r2SCAN+rVV10 run on MgCaNa₂Sb₂ (Pmc2₁), 121Sb Mössbauer spectrum finished: mean isomer shift δ with respect to InSb = 1.42 mm/s